First-principles data

Task: estimate the DFT-PBE result for FeAuOSe (space group No. 67).
Answer: average volume per atom 17 A^3/atom

Task: estimate the DFT-PBEsol result for AlB6N4As3 (space group No. 8) (on the lattice of AlB6N4P3).
Answer: mean nearest-neighbour distance 1.711 Å and average first-shell bond length around the As site 2.039 Å

Q: What does DFT-PBEsol give for a sheet of SbNbC2 (-1.2% uniaxial strain in its plane, at right angles to a shortest lattice vector)?
A: The calculated min. direct gap is 1.622 eV.

Q: What does DFT (r2SCAN) give for VTaTi2Si4 (space group No. 47) (+0.75% uniaxial strain along [010])?
A: The average volume per atom is 14 A^3/atom.

Q: What does SevenNet-l3i5 (machine-learned potential) give for K3Ta2NbO9 (space group P4/mmm) (+4.5% shear strain between [100] and [001]) (remark: without LO-TO splitting)?
A: The highest optical phonon frequency at Γ is 785 cm⁻¹.

Task: estimate the GLLB-SC result for ordered Na0.5Li1.5CO3 (space group No. 12) (at 12 GPa) (remark: doubtful).
Answer: harmonic mean of the directional hole effective masses 2.150 mₑ

Task: estimate the GW (G₀W₀@PBE) result for SnTiPb2O6 (space group No. 225).
Answer: calculated bandgap energy 3.8 eV

Q: What does PET-OMat-S (machine-learned potential) give for ordered NaAlSi0.5Sn0.5 (space group No. 99)?
A: The single-crystal elastic constant C44 is 18.07 GPa.

Task: estimate the DFT-PBEsol result for ScYN2 (space group No. 10).
Answer: energy per atom referenced to the C2/m atomic arrangement 26.44 meV per atom

Q: What does MACE-MPA-0 (machine-learned potential) give for SiPdGe (space group No. 129)?
A: The lowest ω_opt(Γ) (< 0 if imaginary) is -143.7 cm⁻¹.

Q: What does DFT (r2SCAN) give for IrVSi (space group No. 216)?
A: The conduction-band effective mass is 0.38 mₑ.

Q: What does PW91 give for hexagonal TaB2 (+3.38% shear strain between [11-20] and [1-100])?
A: The N(E) within ~0.2 eV of EF is 0.344 states/eV per atom, the ⟨vF⟩ is 8.491 10⁵ m/s, the strain energy is 7.386 meV per atom and the shear stress component is 7.410 GPa.

Q: What does DFT-PBE give for VLi3Te4 (space group No. 221)?
A: The net magnetic moment μ is 0.5 Bohr magnetons per atom.

Q: What does PET-OMat-S (machine-learned potential) give for orthorhombic MgSiN2 (+2.4% uniaxial strain along [010], other dimensions held)?
A: The strain energy is 5.496 meV per atom and the uniaxial stress (tension positive) is 6.644 GPa.

Task: estimate the DFT-PBE result for TaYLa2O7 (space group No. 65).
Answer: calculated min. direct gap 3.391 eV

Task: estimate the HSE06@PBE result for ordered Al0.25Ga0.75N (space group No. 187).
Answer: calculated bandgap energy 2.6 eV
In the lab, Al0.25Ga0.75N (alloy) shows an optical gap of 4.2 eV (film, nanostructure, 10 K, approximate absorption edge, waveguide layer in GaN quantum dot heterostructure, photoluminescence excitation).